Computed values

At the GGA-PBEsol level, Cu2MnMgN (P4/mmm) shows a volume per atom of 11.9 A^3/atom.
According to GGA-PBEsol, HgV (Pm-3m) (remark: not the ground state) has an electronic DOS in a window of about ±0.2 eV centered on the Fermi energy of 1.508 states/eV per atom, a mean Fermi velocity ⟨v_F⟩ of 2.645 10⁵ m/s, an electron spin polarization in an energy window around E_F of 13.81 %, a largest local magnetic moment (spin contribution) of 1.731 Bohr magnetons and an energy difference ΔE with respect to the P21/m phase of 200.3 meV per atom.
According to evGW0@PBEsol, Pb2BaTe3 (P-3m1) has a calculated E_g^dir of 1.755 eV and a 50th-percentile optical transition energy of 3.361 eV.
At the optPBE-vdW level, V2Sc (P6/mmm) shows a volume per atom of 16.5 A^3/atom.